crystal & symmetry & case & method & remark & result & lab value \\
\hline
O & P4$_1$2$_1$2, No. 92 & at 6 GPa & PBEsol+D3 & - & largest spin moment on one atom 0.972 μB & - \\
Ca$_4$VBi$_5$O$_{13}$ & Pm, No. 6 & - & DFT (r2SCAN) & - & largest spin moment on one atom 1.830 μB & - \\
Cs$_2$LiCrH$_6$ & P-3m1, No. 164 & ferromagnetic (10-11) planes stacked antiferromagnetically & SOGGA & - & largest spin moment on one atom 2.860 μB; energy relative to the ferromagnetic start -0.58 meV per Cr atom & - \\
BaFeS$_2$O$_8$ & P-3m1, No. 164 & - & r2SCAN+rVV10 & - & largest spin moment on one atom 3.608 μB & - \\
TiVPtSe$_6$ & Cm, No. 8 & - & HSE06+D3(BJ) & - & largest spin moment on one atom 1.639 μB & - \\
ZnCoCr$_3$AlSe$_8$ & R3m, No. 160 & - & DFT (r2SCAN) & not the ground state & largest spin moment on one atom 3.162 μB & - \\
CoCl$_2$ & P-3m1, No. 164 & - & DFT (LDA) & - & largest spin moment on one atom 2.377 μB; energy relative to the R-3m structure -0.72 meV/atom & CoCl2 (rhombohedral, R-3m): ordered moment = 3.1 μB (for Co, neutron diffraction) \\
Tl$_2$MnSnTe$_4$ & I-42m, No. 121 & +2% equibiaxial strain in (001) & BLYP & - & largest spin moment on one atom 4.495 μB & - \\
CoCu$_3$ & Pm-3m, No. 221 & parallel spin configuration & DFT (LDA) & - & largest spin moment on one atom 1.110 μB & - \\
cubic perovskite CaVO$_3$ & - & in the unit cell of SrVO$_3$ & DFT (LDA) & doubtful & largest spin moment on one atom 0.210 μB & - \\
CsErCdSe$_3$ & Cmcm, No. 63 & - & DFT (PBEsol) & - & largest spin moment on one atom 2.695 μB & - \\
Sr$_3$MgFe$_2$O$_9$ & P-3m1, No. 164 & -4.5% equibiaxial strain in (0001) & vdW-DF-C09 & - & largest spin moment on one atom 2.107 μB & - \\